Simulation summary

| crystal | space group | theory | result |
|---|---|---|---|
| La4PtTe3 | Cmmm | r2SCAN+rVV10 | ρλ along the worst axis 65.6 ×10⁻¹⁶ Ω m² |
| Ca2Pd4Ga5 | Fmmm | r2SCAN | ρλ along the worst axis 19.9 ×10⁻¹⁶ Ω m² |
| V2WRu3 | P4/mmm | r2SCAN | ρλ along the worst axis 32.2 ×10⁻¹⁶ Ω m² |
| PdAg14Au | Amm2 | r2SCAN | ρλ along the worst axis 12.6 ×10⁻¹⁶ Ω m² |
| Hf2Ni3Cu2 | C2/m | r2SCAN | ρλ along the worst axis 20.9 ×10⁻¹⁶ Ω m² |
| Y2ZrIr4Ga3 | P-4m2 | r2SCAN | ρλ along the worst axis 52.2 ×10⁻¹⁶ Ω m² |
| CaNi | P63/mmc | r2SCAN+rVV10 | ρλ along the worst axis 27.7 ×10⁻¹⁶ Ω m²; spin polarisation of the current -15 % |
| Ti4GeC2S | P-6m2 | r2SCAN | ρλ along the worst axis 22.8 ×10⁻¹⁶ Ω m² |